Computed values

Q: What does RPBE on rescaled rev-vdW-DF2 geometries give for Ta substituting for one Cu atom at a depth of 5.4 Å in Cu(100) (remark: the same calculation in rev-vdW-DF2 missed its lab check on pure metals)?
A: The E_sub (Ta replacing Cu, solid Ta and Cu as references) is 1.07 eV.

Q: What does PBEsol ΔSCF on r2SCAN geometries give for a nearest-neighbor Mg_{Si}–Mg_{Si} pair in α-quartz silicon(IV) oxide (charge -2, atom: O with 1 O at 1.50 Å and 2 Mg at 1.99 to 2.03 Å, 1.7 Å from the defect) (remark: such values missed their lab check; less sure, as charge may have moved towards the hole)?
A: The ΔBE(O 1s) vs. defect-free bulk is -1.82 eV.

Task: estimate the r2SCAN+rVV10 result for a top Ca atom (originally bonded to 7 F) carrying 1 acac (the surface has 1 F fewer) on CaF2 (111) surface (1.52 nm² surface cell).
Answer: Ca Bader charge 1.69 e, total Bader charge on the ligands -0.84 e, Δz(Ca), outward positive -0.01 Å, minimum bond length of the Ca atom to the surface 2.30 Å and number of bonds still linking the Ca atom to the surface 6

Task: estimate the RPBE on rescaled r2SCAN geometries result for diffusion of interstitial fluorine in trinickel aluminide (Pm-3m) (remark: not checked against measurements; run without spin, though r2SCAN would give the crystal moments).
Answer: 3D migration energy barrier Em without zero-point correction 0.37 eV and activation energy for three-dimensional migration including r2SCAN zero-point energy 0.33 eV

Task: estimate the PBEsol (partly with r2SCAN force constants) + T-matrix and Boltzmann transport result for Hf_{Ga} in alpha-gallia (R-3c) (N_defect = 1e20 cm^-3, charge state +1, free-carrier scattering omitted) (remark: the same calculation in r2SCAN missed its lab check on dopants that give free carriers; the defect's scattering is probably a little low).
Answer: average phonon-defect relaxation rate 1/τ at 1.5 THz, force-constant change only 0.37 ns⁻¹, average phonon-defect relaxation rate 1/τ at 2 THz, force-constant change only 1.4 ns⁻¹, average phonon-defect relaxation rate 1/τ at 3 THz, force-constant change only 15 ns⁻¹, average phonon-defect relaxation rate 1/τ at 4 THz, force-constant change only 48 ns⁻¹, average phonon-defect relaxation rate 1/τ at 6 THz, force-constant change only 25 ns⁻¹ and average phonon-defect relaxation rate 1/τ at 8 THz, force-constant change only 93 ns⁻¹

Task: estimate the ωB97X-D3(BJ) result for gaseous SeI2⁺ (doublet, cation of: selenium diiodide).
Answer: Hirshfeld partial charge on selenium 0.35 e, Hirshfeld (stockholder) charge of each I atom 0.32 e, Hirshfeld atomic spin population of selenium 0.55 and Hirshfeld spin on each I 0.22

Q: What does PBEsol ΔSCF on r2SCAN+rVV10 geometries give for a C atom (in CH3Zn; bonded to 3 H and Zn) of reacted ZnMe2 (split into CH3Zn (on Ir) and CH3 (on Ir)) on Ir(111) (clean surface) (0.98 nm⁻² coverage) (remark: not checked against measurements; other products may be lower; a charge-transfer final state, so the main line may lie higher)?
A: The core-level C 1s binding-energy shift (relative to C bonded to 3 H and Zn in gaseous ZnMe2, after adding the adsorbate-free surface's work function) is -1.30 eV.

Task: estimate the r2SCAN+rVV10 result for MoCl5 adsorbed on a full inhibitor layer of ethanol (bound by EtOH + OH* → C2H5O* + H2O; 4.1 per nm²) on amorphous TiO2 with 4.1×10¹⁴ OH/cm² (1.46 nm² supercell) (remark: one patch of a glass that a learned potential made).
Answer: shortest distance from the molecule's Cl to the surface's Ti 2.58 Å

Task: estimate the RPA@PBEsol//r2SCAN+rVV10 result for EtOH adsorbed on Ru(0001), with a full layer of H in fcc hollows (coverage 0.99 × 10¹⁴ cm⁻², molecular state) (remark: not checked against measurements).
Answer: adsorption energy, negative when adsorption is favourable -0.20 eV

Q: What does CCSD(T)//ωB97X-D3(BJ) give for gaseous PMe2(NCO) (name: (isocyanato)dimethylphosphine) (remark: not checked against measurements; the ion is at best metastable)?
A: The vertical photodetachment energy of the anion (loosely associated fragments) is 4.06 eV.

Task: estimate the r2SCAN-D4//ωB97X-D3(BJ) result for the gas-phase abstraction WH2Cp2 + OH → WHCp2 + H2O (remark: the same calculation in ωB97M-V missed its lab check on transition metals' reaction enthalpies; strong spin-orbit coupling is left out).
Answer: ΔH_rxn at 298 K -177.4 kJ mol⁻¹

Q: What does PBE0-D3(BJ)//ωB97X-D3(BJ) give for the gas-phase dissociative ionization e⁻ + Ir(thd)(CO) → Ir(CO) + thd⁺ (rearranged) + 2 e⁻ (thd: 2,2,6,6-tetramethyl-3,5-heptanedionato) (remark: not checked against measurements)?
A: The reaction threshold energy from thermochemistry at 0 K is 9.80 eV.

Q: What does r2SCAN+rVV10//rev-vdW-DF2 give for Al(N(CH3)2)F2/IrAl(110) (Al/Ir-terminated) (remark: the same calculation in rev-vdW-DF2 missed its lab check on binding energies)?
A: The harmonic free energy of adsorption at 10 Pa and 200 °C is -1.45 eV, the harmonic free energy of adsorption at 10 Pa and 300 °C is -1.16 eV and the harmonic free energy of adsorption at 10 Pa and 400 °C is -0.87 eV.

Q: What does LAK on r2SCAN geometries give for an In atom (bonded to 4 O; 3.75 Å from the defect) at interstitial H (charge -1; as H on metal; nearest metals Zn at 1.7 Å, Zn at 1.8 Å, In at 2.1 Å, Zn at 3.1 Å and Zn at 3.7 Å) in amorphous indium zinc oxide with an atomic In:Zn ratio of 1:2 (remark: such values missed their lab check, which had only other elements; a learned potential made the glass; usually not the lowest form at this charge)?
A: The ¹¹⁵In nuclear quadrupole coupling constant (C_Q) is 237 MHz.

Task: estimate the r²SCAN result for charge-compensated Gd/Ce co-doped polar orthorhombic HfO2 (Pca2_1) with Gd on 12.5% and Ce on 6.25% of cation sites and vacancies on 3.12% of O sites (cell and ions relaxed to zero stress, single Hf26Gd4Ce2O62 SQS cell, single-domain state, 1 along the long axis, 3 along P measured from the fluorite phase) (remark: not checked against measurements; the polar phase is strongly distorted).
Answer: piezoelectric charge coefficient (d33) -0.7 pm/V, piezoelectric charge coefficient (d31) -0.6 pm/V, piezoelectric charge coefficient (d32) -1.1 pm/V, piezoelectric charge coefficient (d15) 3.1 pm/V, piezoelectric charge coefficient (d24) 7.7 pm/V and film piezoelectric modulus d33,f under substrate clamping, along c -1.21 pm/V

Task: estimate the r²SCAN result for vacancy-assisted lanthanum migration in scandium trialuminide (Pm-3m) (at an Al lattice site with a paired Al vacancy, rich limits bounded by the pure elements or by spontaneously forming vacancies, no competing compounds included) (remark: this method missed its lab check; diffusion in real samples may be far faster).
Answer: Q with thermal equilibrium vacancies (Al-rich limit) 2.27 eV and Q with thermal equilibrium vacancies (Sc-rich limit) 1.62 eV